Computed values

Neutral V_Bi in BiCuBaAs (space group P4/nmm) (supercell size: 32 atoms, reference: pure elements) was studied in PET-OMat-S (machine-learned potential), where its formation energy equals 0.3 eV.